| compound | space group | system | functional | remark | result |
|---|---|---|---|---|---|
| VRh | P4/mmm | (101) surface, 6.5 Å film | WC | - | density of states within about 0.2 eV of the Fermi level 1.277 states/eV per atom |
| MnFe₉Co₂ | #123 | copper incorporated on the iron sublattice (site 4 of 4), 1-in-18 replacement | GGA-PBEsol | - | density of states within about 0.4 eV of the Fermi level 1.007 states/eV per atom; spin polarisation near the Fermi level 12.64 %; net spin moment of the cell 47.81 μB; largest spin moment on one atom 2.564 μB |
| GdRu₂B₂ | #70 | (001) face, thickness t = 4.9 Å | PET-OMat-S (machine-learned potential) | - | surface energy 2.3 J/m² |
| SrSnO₃ | #63 | (110) face, thickness t = 12.2 Å | r²SCAN | - | electron affinity 2.6 eV |
| CrPd₉Au₂ | #123 | - | r²SCAN | not the ground state | density of states within about 0.4 eV of the Fermi level 1.109 states/eV per atom; spin polarisation near the Fermi level 19.04 %; largest spin moment on one atom 3.231 μB |
| BaIrCu | #12 | - | MS1 | doubtful: it includes the strain energy of another functional's geometry | formation energy 0.0 eV per atom |
| CrMn2Si | Fm-3m | - | DFT-LDA | - | density of states within about 0.4 eV of the Fermi level 0.947 states/eV per atom |
| HgTeSe₂ | - | antimony incorporated on the selenium sublattice in a sheet, 1-in-24 replacement | DFT-LDA | doubtful | work function 5.5 eV |